Within TASK, Sc2BN3 (P63mc) is found to have a directional harmonic mean hole mass ⟨1/mh*⟩⁻¹ of 3.436 m0.

Within DFT (LDA), orthorhombic ordered Sn0.5Ge0.5Se (Pmc21) is found to have a directional harmonic mean hole mass ⟨1/mh*⟩⁻¹ of 0.375 m0.

Within RPBE, trigonal ordered Sn0.5Si0.5C (P3m1) (biaxially strained by -1.2% in the (0001) plane) is found to have a directional harmonic mean hole mass ⟨1/mh*⟩⁻¹ of 0.467 m0.

SnGeSi2O8 (Imm2) was studied in DFT (PBEsol), where its directional harmonic mean hole mass ⟨1/mh*⟩⁻¹ equals 1.340 m0.

Within DFT (PBE), a sheet of CdI2 is found to have a directional harmonic mean hole mass ⟨1/mh*⟩⁻¹ of 0.702 m0.

rutile SnO2 (P42/mnm) (biaxially strained by +2% in the (001) plane) was studied in DFT (PBE), where its directional harmonic mean hole mass ⟨1/mh*⟩⁻¹ equals 1.519 m0 and its mean in-plane stress σ∥ (positive = tensile) equals 4.830 GPa.

Within DFT (PBE), LiAgGa2S4 (I-42m) is found to have a directional harmonic mean hole mass ⟨1/mh*⟩⁻¹ of 0.865 m0.

Within PBEsol+D3, orthorhombic ordered Ga0.75Al0.25P (Amm2) (biaxially strained by +1% in the (001) plane) is found to have a directional harmonic mean hole mass ⟨1/mh*⟩⁻¹ of 0.221 m0.

orthorhombic ScNbO4 (Cmmm) was studied in DFT (PBEsol), where its directional harmonic mean hole mass ⟨1/mh*⟩⁻¹ equals 2.072 m0.

Within DFT (PBE), orthorhombic Ge3Zr2TiO9 (Amm2) is found to have a directional harmonic mean hole mass ⟨1/mh*⟩⁻¹ of 0.777 m0.

A sheet of GeS (in-plane uniaxial ε = +1.6%, ⊥ shortest lattice translation) was studied in DFT (PBEsol), where its directional harmonic mean hole mass ⟨1/mh*⟩⁻¹ equals 0.203 m0, its total energy per atom referenced to zero strain equals 0.214 meV per atom and its uniaxial stress (tension positive) equals 0.170 N/m.

Within r2SCAN+rVV10, tetragonal NaSb2NbO6 (P4mm) (pressure: 2 GPa) is found to have a directional harmonic mean hole mass ⟨1/mh*⟩⁻¹ of 1.047 m0.

Within BLYP, monoclinic Zn4SSe2Te (Cm) is found to have a directional harmonic mean hole mass ⟨1/mh*⟩⁻¹ of 0.213 m0.

tetragonal GeF4 (I4/mmm) (pressure: 2 GPa) was studied in PBE+D3(BJ), where its directional harmonic mean hole mass ⟨1/mh*⟩⁻¹ equals 2.628 m0.

monoclinic GeSi2O6 (C2) (under biaxial strain of +2% in the (001) plane, other dimensions fixed) was studied in PBE+D3(BJ) (remark: doubtful), where its directional harmonic mean hole mass ⟨1/mh*⟩⁻¹ equals 3.287 m0.

Within DFT (PBEsol), Cu2ZnHfS4 (I-4) (+2% uniaxial strain along [110]) (remark: doubtful) is found to have a directional harmonic mean hole mass ⟨1/mh*⟩⁻¹ of 0.745 m0.